{"compound": "AlK2NaP2", "space_group": "Ibam, No. 72", "method": "r²SCAN+rVV10", "potassium 3p occupation number per atom": 6.0, "barycentre of the filled part of the K 3p band referenced to the valence band edge Ev [eV]": -14.53, "aluminum 3p occupation number per atom": 1.9, "phosphorus 3p occupation number per atom": 4.5, "barycentre of the filled part of the P 3p band referenced to the valence band edge Ev [eV]": -1.49}
{"compound": "AlPt2SrZn", "space_group": "I-4m2, No. 119", "method": "r²SCAN", "D(EF) with spin-orbit interaction [per eV per atom]": 0.38}
{"compound": "Ce4RhBr5", "space_group": "C2/m", "method": "r²SCAN+U", "5d-projected local density of states at the Fermi level per eV per cerium atom": 0.54, "4f-projected local density of states at the Fermi level per eV per cerium atom": 0.081, "4d-projected local density of states at the Fermi level per eV per rhodium atom": 0.054, "4p-projected local density of states at the Fermi level per eV per bromine atom": 0.023}
{"compound": "EuI6Sn2", "space_group": "R-3m, No. 166", "method": "r²SCAN+rVV10 shifted to the HSE06 gap", "refractive index at 589 nm (E ⊥ c)": 2.38, "nc(589 nm)": 2.29}